First-principles data

| formula | symmetry | system | theory | remark | result | experiment |
|---|---|---|---|---|---|---|
| Ru<sub>5</sub>Ta | P-62m, no. 189 | - | GGA-PBEsol | - | mean density of states in a window of roughly ±0.2 eV centred on E<sub>F</sub> 1.032 states/eV per atom | - |
| PtIrBaO<sub>6</sub> | P312, no. 149 | - | r²SCAN | - | formation energy per atom -1.30 eV/atom | - |
| V<sub>2</sub>Mg<sub>3</sub>O<sub>8</sub> | Cmce, no. 64 | Se at the O position (site 1 of 3), 1 in 16 | LAK | doubtful: it includes the strain energy of another functional's geometry | energy of substitution 5.78 eV | - |
| Zn<sub>3</sub>Pd<sub>5</sub>Sr<sub>4</sub> | P-6m2, no. 187 | Hg at the Zn position (site 2 of 2), 1 in 9 | OFR2 | - | mean density of states in a window of roughly ±0.4 eV centred on E<sub>F</sub> 0.385 states/eV per atom | - |
| AlAuTi (110) surface | F-43m, no. 216 | 10.7 Å film | HSE | doubtful: it includes the strain energy of another functional's geometry | surface energy 1.98 J/m² | - |
| LiGe<sub>2</sub>As<sub>3</sub> | Imm2, no. 44 | - | GGA-PBEsol | - | Θ<sub>D</sub> (elastic) 255.3 K | - |
| NaCoCaBaN | Imma, no. 74 | - | r²SCAN-L | doubtful: it includes the strain energy of another functional's geometry | formation energy per atom -0.16 eV/atom | - |
| K<sub>2</sub>SCl<sub>4</sub>Br<sub>2</sub> (101) surface | I4/m, no. 87 | 5.7 Å film | HSE | - | theoretical lowest direct bandgap 3.103 eV | - |
| WNbC<sub>2</sub> | Imm2, no. 44 | - | DFT-LDA | - | mean density of states in a window of roughly ±0.4 eV centred on E<sub>F</sub> 0.521 states/eV per atom | - |
| Cd3ZnS3Se | Cm | - | HISS | - | m<sub>e</sub>* 0.18 m_e | - |
| MoWSe<sub>2</sub>Te<sub>2</sub> | Pmm2, no. 25 | neutral Mo-site vacancy (next to 4 Se and 2 Te), 24-atom cell, from the pure elements | optB88-vdW | - | formation energy E<sub>f</sub> 3.87 eV | - |
| wurtzite-stannite SnCdCu<sub>2</sub>S<sub>4</sub> | - | Hg at the Cd position, 1 in 4 | HSE | - | theoretical widest DOS gap near the Fermi level E<sub>F</sub> 1.160 eV; theoretical HOMO-LUMO gap 1.160 eV | undoped SnCdCu2S4 (tetragonal, I-42m): band gap 1.39 eV |
| InGa5P6 | Pmm2 | neutral P vacancy (site 2 of 4), 24-atom cell, from the pure elements | WC | doubtful: it includes the strain energy of another functional's geometry | formation energy E<sub>f</sub> 3.08 eV | - |
| ordered InP<sub>0.8</sub>Sb<sub>0.2</sub> | Cm, no. 8 | - | HSE | - | shortest interatomic distance d<sub>min</sub> 2.550 Å | - |
| ZrTi4VN6 | P1 | neutral Ti vacancy (site 4 of 4), 36-atom cell, from the pure elements | GGA-PBEsol | - | formation energy E<sub>f</sub> 2.93 eV | - |
| Ta2WMo6 | C2/m | (110) surface, 8.4 Å film | HSE | - | theoretical energy band gap 0.00 eV | - |
| Cu<sub>3</sub>Au | P6<sub>3</sub>/mmc, no. 194 | Ag at the Cu position, 1 in 18 | DFT-LDA | - | mean density of states in a window of roughly ±0.4 eV centred on E<sub>F</sub> 0.300 states/eV per atom | - |
| scheelite-type MoEuO<sub>4</sub> (001) surface | - | 11.5 Å film | GGA-PBEsol | - | average nearest-neighbour interatomic distance 1.897 Å; slab thickness between the outermost nuclei 10.45 Å; shortest interatomic distance d<sub>min</sub> 1.758 Å | - |
| Ni<sub>5</sub>Fe<sub>4</sub>Mn (110) surface | P4/m, no. 83 | 15.6 Å film | GGA-PBEsol | - | mean density of states in a window of roughly ±0.2 eV centred on E<sub>F</sub> 0.960 states/eV per atom; spin polarization near E<sub>F</sub> -14.77 %; maximum spin magnetic moment on a single atom 3.086 Bohr magnetons | - |
| NiAs-type MgTe | - | Ta at the Mg position, 1 in 36 | N12 | doubtful: it includes the strain energy of another functional's geometry | energy of substitution 3.09 eV | - |
| L12 Fe3Pt | Pm-3m | Pd substituting for Pt, 1 in 8 | r²SCAN+rVV10 | - | mean density of states in a window of roughly ±0.4 eV centred on E<sub>F</sub> 0.844 states/eV per atom; spin polarization near E<sub>F</sub> -74.76 %; total magnetic moment per cell 74.33 Bohr magnetons; maximum spin magnetic moment on a single atom 3.080 Bohr magnetons | - |
| Pd<sub>9</sub>Nb<sub>2</sub>Y | I4/mmm, no. 139 | Co at the Pd position (site 1 of 4), 1 in 18 | GGA-PBEsol | - | mean density of states in a window of roughly ±0.4 eV centred on E<sub>F</sub> 0.582 states/eV per atom; spin polarization near E<sub>F</sub> -22.28 %; total magnetic moment per cell 1.345 Bohr magnetons; maximum spin magnetic moment on a single atom 1.390 Bohr magnetons | - |
| Zn<sub>2</sub>AuCa | Cmcm, no. 63 | - | r²SCAN | - | formation energy per atom -0.49 eV/atom | - |
| GaZn<sub>2</sub>V | P4/mmm, no. 123 | - | GGA-PBEsol | - | theoretical energy band gap 0.00 eV | - |